| crystal | system | theory | remark | shortest distance from the molecule's Hf to the surface's Ru [Å] | shortest distance from the molecule's N to the surface's Ru [Å] | maximum Hf-N bond elongation upon adsorption [%] | total Bader charge of the adsorbed molecule [e] |
|---|---|---|---|---|---|---|---|
| bare Ru(0001) | tetrakis(ethylmethylamido)hafnium adsorbed, 1.01 nm² cell | r2SCAN+rVV10 | crowded by its periodic images | 2.86 | 2.24 | 5 | 0.02 |